Formula & Space group & System & Theory & Remark & Result \\
\hline
Zn$_{4}$NiPtLa$_{2}$ & No. 38 & - & r2SCAN+rVV10 & - & theoretical energy band gap 0.00 eV \\
Ag2ZnCl4 & I-4 & - & DFT-PBEsol & - & elastic constant C$_{13}$ 9.52 GPa; elastic constant C$_{33}$ 12.42 GPa; elastic constant C$_{44}$ 4.11 GPa; isotropic Poisson ratio (VRH) 0.351 \\
Ta2NbC3 & Cmcm & - & DFT-r2SCAN & - & formation energy -0.72 eV/atom \\
ScSbSe$_{2}$Te & - & As substituting for Te ($\mathrm{As_{Te}}$) (next to 3 Sb) in a sheet, 1 of 6 replaced & DFT-HSE06 & doubtful & vacuum work function 5.38 eV \\